DFT results

compound & space group & theory & V/N [Å³/atom] \\
\hline
Al$_2$Co & Fm$\bar{3}$m & r2SCAN+rVV10 & 15 \\